DFT results

Y3LuO8 in Cm by PBEsol0+SOC (remark: doubtful: it includes the strain energy of another functional's geometry) -> mixing energy relative to YO2 and LuO2 in the C2/m structure 2.007 meV atom⁻¹